Within r2SCAN meta-GGA, Ca3Au4 (R-3) is found to have a ΔH_f of -0.82 eV/atom.

Cu3AlTe4 (#31) was studied in r2SCAN meta-GGA, where its ΔH_f equals -0.23 eV/atom.

PrNdTe2 (#186) was studied in r2SCAN+rVV10, where its ΔH_f equals -1.71 eV/atom.

Mg2HfZr3N6 (#156) was studied in r2SCAN meta-GGA, where its ΔH_f equals -1.59 eV/atom.

Tl4Zr3Se8 (#166) was studied in r2SCAN+rVV10, where its ΔH_f equals -1.09 eV/atom.

Within r2SCAN meta-GGA, CsFe4Te4 (#12) is found to have a ΔH_f of -0.28 eV/atom.

Within r2SCAN+rVV10, TbRh3B2 (#191) is found to have a ΔH_f of -0.79 eV/atom.

Within r2SCAN meta-GGA, HfPt15In2Sn2 (#123) is found to have a ΔH_f of -0.58 eV/atom.